t-ZrO2 (001) slab in vacuum (P42/nmc, 6 cation layers), 1 adsorbed HF per face per 26 Å² surface unit cell, indices based on a 3.6 × 3.6 × 5.2 Å unit cell
functional: r2SCAN+rVV10
remark: not checked against measurements; the film left that phase as it relaxed, and what it became depends on the search
mean cation Bader charge in cation layer 1 (counted from the surface, mean of both faces): 2.68 e
mean cation Bader charge in cation layer 2 (counted from the surface, mean of both faces): 2.68 e
mean cation Bader charge in cation layer 3 (counted from the surface, mean of both faces): 2.68 e

slab model of the orthorhombic Pca21 Hf0.5Zr0.5O2 (101) surface (free-standing, 8 cation layers), polarization along c, Hf and Zr on alternating planes, (1×2) surface cell of 74 Å² with 1 extra F⁻ on the positive side and 1 F on O sites on the negative side
functional: r2SCAN+rVV10
remark: not checked against measurements
mean cation Bader charge in cation layer 1 (counted from the polarization's positive face): 2.61 e
mean cation Bader charge in cation layer 2 (counted from the polarization's positive face): 2.65 e
mean cation Bader charge in cation layer 3 (counted from the polarization's positive face): 2.67 e
mean cation Bader charge in cation layer 4 (counted from the polarization's positive face): 2.67 e
mean cation Bader charge in cation layer 5 (counted from the polarization's positive face): 2.67 e
mean cation Bader charge in cation layer 6 (counted from the polarization's positive face): 2.67 e

a free-standing (110) film of 8 cation layers cut from monoclinic (P21/c) HfO2, 2×1 cell, bare
functional: r2SCAN+rVV10
remark: not checked against measurements
mean cation Bader charge in cation layer 1 (counted from the surface, mean of both faces): 2.58 e
mean cation Bader charge in cation layer 2 (counted from the surface, mean of both faces): 2.63 e
mean cation Bader charge in cation layer 3 (counted from the surface, mean of both faces): 2.65 e
mean cation Bader charge in cation layer 4 (counted from the surface, mean of both faces): 2.65 e

freestanding anatase (I41/amd) TiO2 (112) slab with 6 cation layers, exchange of one O for 2 Cl on both faces, 1 per face per 29 Å² cell
functional: r2SCAN+rVV10
remark: not checked against measurements
mean cation Bader charge in cation layer 1 (counted from the surface, mean of both faces): 2.22 e
mean cation Bader charge in cation layer 2 (counted from the surface, mean of both faces): 2.35 e
mean cation Bader charge in cation layer 3 (counted from the surface, mean of both faces): 2.35 e